Crystal, Symmetry, Method, Cell volume per atom [A^3/atom]
InPdTm, P6̄2m, r²SCAN, 21.0